First-principles data

crystal, symmetry, functional, remark, energy of mixing from P2Se3 and As2Se3 in the C2/m structure [meV/atom]
AsPSe₃, C2/m, PET-OMat-S+D3(BJ) (machine-learned potential), doubtful: the cell and its end members may not have kept one structure, 8.521